{"compound": "MgAl7P8", "space_group": "P-4m2", "system": "far pair", "method": "PBEsol", "closest separation of the Mg atom pair [Å]": 5.578}
{"compound": "HfNb2", "space_group": "P-3m1", "method": "PBEsol", "remark": "without LO-TO splitting", "maximum zone-center phonon frequency (no LO-TO splitting) [1/cm]": 190}
{"compound": "CuO (copper monoxide)", "space_group": "P63mc", "system": "nitrogen substituting for oxygen, 1 in 18", "method": "PBEsol", "electronic density of states near the Fermi level (within about 0.4 eV) [states/eV per atom]": 1.000}
{"compound": "Co5Os", "space_group": "R32", "method": "PBEsol", "ρ_calc [g/cm3]": 12.48, "avg. NN distance rNN [Å]": 2.455, "unit-cell parameter a [Å]": 4.316, "cell parameter along the c axis [Å]": 11.99, "average distance between Os and its 12 nearest neighbours [Å]": 2.481, "average distance between Co and its 12 nearest neighbours [Å]": 2.477}
{"compound": "galena (lead monosulfide)", "system": "(001) slab, 11.8 Å film", "method": "vdW-DF-C09", "conduction band minimum below the vacuum level [eV]": 3.16, "measured": "PbS (Fm-3m): electron affinity = 4.6 eV (300 K)"}
{"compound": "SrZn2N2", "space_group": "P-3m1", "system": "(11-20) surface, 3.6 Å film", "method": "r2SCAN", "conduction band minimum below the vacuum level [eV]": 2.46}
{"compound": "TaNbN", "space_group": "P4/nmm", "method": "PET-MAD-S 1.6 (machine-learned potential)", "remark": "without LO-TO splitting", "maximum zone-center phonon frequency (no LO-TO splitting) [1/cm]": 609}
{"compound": "BiSbSe3(100) slab", "space_group": "Pnma", "system": "17.4 Å film", "method": "PET-OMat-S (machine-learned potential)", "surface energy per unit area [J/m²]": 0.03}
{"compound": "ordered Sc0.5In0.5N(001) slab", "space_group": "I41/amd", "system": "9.1 Å film", "method": "PBEsol", "avg. NN distance rNN [Å]": 2.209, "film thickness (nucleus to nucleus) [Å]": 6.892, "minimum atomic pair distance r_min [Å]": 2.113}
{"compound": "ordered MoSSe0.5Te0.5", "space_group": "P3m1", "system": "neutral missing molybdenum atom (site 4 of 4), 36-atom cell, from the pure elements", "method": "r2SCAN", "remark": "doubtful: it includes the strain energy of another functional's geometry", "E_f [eV]": 5.55}
{"compound": "GeBi2Te4", "space_group": "R-3m", "system": "2D form, 1 layer", "method": "MACE-MPA-0 (machine-learned potential)", "remark": "doubtful: it includes the strain energy of another functional's geometry", "E_form [eV atom⁻¹]": -0.21}
{"compound": "ordered SrZr0.5Ti0.5O3", "space_group": "Fm-3m", "method": "PBE0", "computed VBM–CBM gap [eV]": 4.74}
{"compound": "trigonal tellurium", "method": "r2SCAN", "computed Eg^dir [eV]": 0.358, "measured": "band gap = 0.33 eV (hexagonal)"}
{"compound": "Cs2PbGeCl6", "space_group": "Fm-3m", "method": "SevenNet-0+D3(BJ) (machine-learned potential)", "elastic-constant Debye temperature TD [K]": 166.2}
{"compound": "BAs (boron monoarsenide)", "space_group": "P63/mmc", "system": "2D form, 1 layer", "method": "LDA", "cleaving energy [J/m²]": 0.17}
{"compound": "Li4Mn3FeAs4O16", "space_group": "Pm", "method": "HSE06", "remark": "not the ground state; doubtful: it includes the strain energy of another functional's geometry", "formation energy referenced to the Pnma phases of LiMnAsO4 and LiFeAsO4 [meV/atom]": 0.629}
{"compound": "LaCuSbO", "space_group": "P4/nmm", "method": "SevenNet-0 (machine-learned potential)", "average volume per atom [A^3/atom]": 21.2}
{"compound": "TaSbO5", "space_group": "Amm2", "system": "W substituting for Sb, 1 in 4", "method": "r2SCAN", "remark": "doubtful", "net spin magnetisation per cell [μB]": 0.405, "max. atomic spin moment ms [μB]": 0.151}
{"compound": "Hf2Zr2CN3(11-20) slab", "space_group": "P-3m1", "system": "4.7 Å film", "method": "LDA", "electron work function [eV]": 3.24}
{"compound": "TlBi2(11-20) slab", "space_group": "P6/mmm", "system": "11.5 Å film", "method": "r2SCAN", "remark": "doubtful: it includes the strain energy of another functional's geometry", "surface energy per unit area [J/m²]": 0.21}
{"compound": "LiAgF2(100) slab", "space_group": "Pmn21", "system": "9.4 Å film", "method": "HSEsol", "ionization potential (IP) [eV]": 7.39}
{"compound": "Ga2Al2SiO8", "space_group": "Cm", "system": "mercury substituting for aluminum (6-fold site), 1 in 4", "method": "LAK", "remark": "doubtful: the moment doesn't fit the electron count, so bands are partly filled on this k-mesh", "computed widest gap in the density of states around EF [eV]": 1.928, "computed HOMO-LUMO gap [eV]": 0.000}
{"compound": "MgCdSTe", "space_group": "R3m", "system": "(11-20) surface, 6.5 Å film", "method": "PBEsol", "avg. NN distance rNN [Å]": 2.504, "film thickness (nucleus to nucleus) [Å]": 4.960, "minimum atomic pair distance r_min [Å]": 2.369}
{"compound": "rutile SnO2", "space_group": "P42/mnm", "system": "neutral Sn vacancy, 24-atom cell, O-rich", "method": "PBEsol", "E_f [eV]": 7.25}